DFT results

MoP (P-6m2), In dissolved, rich limits from the elemental reference phases or the onset of spontaneous vacancy formation, neglecting secondary compound phases / RPBE on r2SCAN geometries (remark: the same calculation in r2SCAN missed its lab check) / Mo-rich equilibrium activation enthalpy of diffusion via V_P, with its most stable site as the zero of energy: 3.32 eV / activation energy for P-vacancy-mediated diffusion at equilibrium under P-rich conditions, referenced to the most stable site: 5.20 eV